First-principles data

We ran HSE06 on AlInO8W2 [Cm, No. 8] and found that its ΔH_mix relative to WAlO4 (C2/m) and WInO4 (C2/m) is 19.39 meV atom⁻¹.